{"formula": "BaGaSbO", "sg": "P63mc", "xc": "r²SCAN+rVV10", "computed band gap [eV]": 1.34}
{"formula": "GeSbTe2I", "sg": "R-3m", "xc": "r²SCAN", "net moment [μB per atom]": 0.00}
{"formula": "BeNiF6", "sg": "R-3", "xc": "HSEsol", "volume [Å³ per atom]": 9.1}
{"formula": "Sr3P2", "sg": "C2/m", "observed": "Sr3P2 (phase not stated): density 2.68 g/cm³", "xc": "r²SCAN", "density [g/cm³]": 3.30, "cohesive energy [eV/atom]": 3.70}
{"formula": "NbRbSe2", "sg": "P21/m", "xc": "r²SCAN+rVV10", "energy of formation [eV per atom]": -1.12}
{"formula": "VTaLi2O6", "sg": "R3", "xc": "r²SCAN+rVV10", "density [g/cm³]": 5.78, "cohesive energy [eV/atom]": 6.07}
{"formula": "HfAgYSe4", "sg": "P4122", "xc": "HSE", "net moment [μB per atom]": 0.00}
{"formula": "(0001) D019 Co3W surface", "xc": "r²SCAN", "surface energy [J/m²]": 2.81}
{"formula": "TlCd3TiTa3O14", "sg": "R-3m", "xc": "r²SCAN+rVV10", "computed least direct gap [eV]": 1.73}
{"formula": "(10-1) GaLiSiTeS3 surface", "sg": "P1", "xc": "r²SCAN", "remark": "may be polar", "surface energy [J/m²]": 0.48}
{"formula": "(10-12) AlPtNb surface", "sg": "P63/mmc", "xc": "r²SCAN", "work function [eV]": 4.48}
{"formula": "In14Ge6TeS28", "sg": "P-1", "xc": "r²SCAN", "volume [Å³ per atom]": 23.5}